DFT results

HSE06 run on In₃Cr₂NiO₆ in C2/m (remark: not the ground state) finished: enthalpy of formation = -1.49 eV per atom
r2SCAN+rVV10 run on barium iron tantalate in Fm3̄m (remark: not the ground state) finished: enthalpy of formation = -2.99 eV per atom
WC run on V2Al3Zn3 in C222 finished: net spin moment = 0.00 Bohr magnetons per atom
rVV10 run on aurous iodide in C2/m finished: lattice constant a = 7.646 Å, lattice parameter b = 5.847 Å, c-axis length = 6.396 Å, theoretical density = 7.613 g/cm³, mean nearest-neighbour distance = 2.668 Å, β angle of the conventional unit cell = 98.80 degrees; vs observed: AuI (P42/ncm): density 8.25 g/cm³ (293 K, pycnometry)
WC run on ZrNb2Al in P4/mmm finished: atomic volume = 18.1 Å³ per atom
r2SCAN run on CaVNiAs₂ in I4̄m2 finished: enthalpy of formation = -0.79 eV per atom
PBEsol run on barium hexafluoroiridate(IV) in R3̄m, +0.75% (112̄0) biaxial strain finished: net spin moment = 0.12 Bohr magnetons per atom
rVV10 run on Sb₃GaSe₂S₂Te₂ in Cm finished: enthalpy of formation = -0.28 eV per atom
MACE-MPA-0 (machine-learned potential) run on BaCuSn3 in I4mm finished: lowest zone-center optical phonon frequency (negative if imaginary) = 57.88 cm-1
HSE06 run on SrCuSb in P6̄m2 finished: density of states within about 0.2 eV of the Fermi energy = 0.123 states/eV per atom
AM05 run on Ba₂Li₃Ge in R3̄m, keeping the Ba₂Mg₃Ge lattice finished: density of states within about 0.2 eV of the Fermi energy = 1.091 states/eV per atom
PBEsol run on AlB₄N₅ in I4̄m2 (remark: without LO-TO splitting) finished: highest-frequency Γ mode without LO–TO splitting = 1189 cm-1